rev-vdW-DF2 gives the reaction Ir(C2H4)2(acac)(g) + 47/2 O3(g) → Ir(s) + 9 CO2(g) + 47/2 O2(g) + 15/2 H2O(g) (acac: acetylacetonate) (remark: this method missed its lab check, putting depositions too far uphill) a ΔE_elec of reaction of -80.51 eV, a reaction Gibbs energy at 200 °C with all gaseous species at partial pressures of 1 bar of -90.79 eV, a reaction Gibbs energy at 300 °C with all gaseous species at partial pressures of 1 bar of -93.01 eV and a reaction Gibbs energy at 400 °C with all gaseous species at partial pressures of 1 bar of -95.17 eV. RPBE//rev-vdW-DF2 predicts that the reaction Ru(dmbd)(CO)3(g) + 10 N2O(g) → Ru(s) + 4 CO2(g) + 5 CO(g) + 5 H2(g) + 10 N2(g) (dmbd: 2,3-dimethylbutadiene) (remark: this method missed its lab check, putting depositions too far uphill) has a ΔE_elec of reaction of -18.08 eV, a reaction Gibbs energy at 200 °C with all gaseous species at partial pressures of 1 bar of -28.42 eV, a reaction Gibbs energy at 300 °C with all gaseous species at partial pressures of 1 bar of -30.24 eV and a reaction Gibbs energy at 400 °C with all gaseous species at partial pressures of 1 bar of -32.07 eV. r²SCAN+rVV10//rev-vdW-DF2 gives the reaction Rh(CH2CHCH2)(CO)2(g) + 3 O3(g) → Rh(s) + 5/6 CH3CHCH2(g) + 5/2 CO2(g) + 3 O2(g) (remark: this method missed its lab check, putting depositions too far uphill) a ΔE_elec of reaction of -13.03 eV, a reaction Gibbs energy at 200 °C with all gaseous species at partial pressures of 1 bar of -14.34 eV, a reaction Gibbs energy at 300 °C with all gaseous species at partial pressures of 1 bar of -14.63 eV and a reaction Gibbs energy at 400 °C with all gaseous species at partial pressures of 1 bar of -14.91 eV. RPBE//rev-vdW-DF2 gives the reaction MoO2Cl2(g) + CH3OH(g) → Mo(s) + CO2(g) + 2 HCl(g) + H2O(g) (remark: this method missed its lab check, putting depositions too far uphill) a ΔE_elec of reaction of 1.47 eV, a reaction Gibbs energy at 200 °C with all gaseous species at partial pressures of 1 bar of 0.15 eV, a reaction Gibbs energy at 300 °C with all gaseous species at partial pressures of 1 bar of -0.09 eV and a reaction Gibbs energy at 400 °C with all gaseous species at partial pressures of 1 bar of -0.33 eV. RPBE//rev-vdW-DF2 predicts that the reaction Ir(C2H4)2Cp(g) + 2 Al(CH3)3(g) → IrAl(s) + AlCp(g) + 7/2 C2H4(g) + 3 CH4(g) (remark: this method missed its lab check, putting depositions too far uphill) has a ΔE_elec of reaction of -2.02 eV, a reaction Gibbs energy at 200 °C with all gaseous species at partial pressures of 1 bar of -4.55 eV, a reaction Gibbs energy at 300 °C with all gaseous species at partial pressures of 1 bar of -5.05 eV and a reaction Gibbs energy at 400 °C with all gaseous species at partial pressures of 1 bar of -5.54 eV. rev-vdW-DF2 gives the reaction Ti(CH3CH(CH3)O)4(g) + 3 AlH3(N(CH3)3)(g) → Al3Ti(s) + 3 N(CH3)3(g) + 4 CH3C(CH3)O(g) + 13/2 H2(g) (remark: this method missed its lab check, putting depositions too far uphill) a ΔE_elec of reaction of 5.67 eV, a reaction Gibbs energy at 200 °C with all gaseous species at partial pressures of 1 bar of -1.42 eV, a reaction Gibbs energy at 300 °C with all gaseous species at partial pressures of 1 bar of -2.71 eV and a reaction Gibbs energy at 400 °C with all gaseous species at partial pressures of 1 bar of -4.01 eV. RPBE//rev-vdW-DF2 gives the reaction Co(EtCp)2(g) + 2 SiH3N(CH3)2(g) → CoSi2(s) + 2 cyclo[C(CHCH3)CHCHCHCH](g) + 2 HN(CH3)2(g) + 3 H2(g) (remark: this method missed its lab check, putting depositions too far uphill) a ΔE_elec of reaction of 0.37 eV, a reaction Gibbs energy at 200 °C with all gaseous species at partial pressures of 1 bar of -2.32 eV, a reaction Gibbs energy at 300 °C with all gaseous species at partial pressures of 1 bar of -2.84 eV and a reaction Gibbs energy at 400 °C with all gaseous species at partial pressures of 1 bar of -3.35 eV. rev-vdW-DF2 gives the reaction Nb(N(CH3)2)5(g) + 2/3 Si3H8(g) → NbSi2(s) + 5 CH3NCH2(g) + 31/6 H2(g) (remark: this method missed its lab check, putting depositions too far uphill) a ΔE_elec of reaction of 4.42 eV, a reaction Gibbs energy at 200 °C with all gaseous species at partial pressures of 1 bar of -2.13 eV, a reaction Gibbs energy at 300 °C with all gaseous species at partial pressures of 1 bar of -3.29 eV and a reaction Gibbs energy at 400 °C with all gaseous species at partial pressures of 1 bar of -4.46 eV. RPBE//rev-vdW-DF2 gives the reaction Sc(MeCp)3(g) + 3 [Al(CH3)2Cl]2(g) → Al3Sc(s) + 3 Al(CH3)Cl2(g) + 9/2 cyclo[C(CH2)CHCHCHCH](g) + 21/2 H2(g) (remark: this method missed its lab check, putting depositions too far uphill) a ΔE_elec of reaction of 14.01 eV, a reaction Gibbs energy at 200 °C with all gaseous species at partial pressures of 1 bar of 3.69 eV, a reaction Gibbs energy at 300 °C with all gaseous species at partial pressures of 1 bar of 1.99 eV and a reaction Gibbs energy at 400 °C with all gaseous species at partial pressures of 1 bar of 0.27 eV. RPBE//rev-vdW-DF2 predicts that the reaction Ti(N(CH3)2)3Cp(g) + 2/3 Si3H8(g) → TiSi2(s) + 3 CH3NCH2(g) + 5/2 C2H4(g) + 5/3 H2(g) (remark: this method missed its lab check, putting depositions too far uphill) has a ΔE_elec of reaction of 2.49 eV, a reaction Gibbs energy at 200 °C with all gaseous species at partial pressures of 1 bar of -1.59 eV, a reaction Gibbs energy at 300 °C with all gaseous species at partial pressures of 1 bar of -2.37 eV and a reaction Gibbs energy at 400 °C with all gaseous species at partial pressures of 1 bar of -3.15 eV.